compound & system & functional & remark & orbital contribution to the transverse MR ratio (3-axis avg., B·λ = 100 T·nm) [%] & orbital contribution to the transverse MR ratio (3-axis avg., B·λ = 1000 T·nm) [%] & longitudinal Lorentz-force magnetoresistance Δρ/ρ_0 (three-axis mean, B × mean free path = 100 T nm) [%] & longitudinal Lorentz-force magnetoresistance Δρ/ρ_0 (three-axis mean, B × mean free path = 1000 T nm) [%] \\
\hline
MAX-phase Mo2GaC & r2SCAN structure & LAK + Boltzmann transport with a constant mean free path & not checked against measurements & 0.67 & 24 & 0.21 & 5.2 \\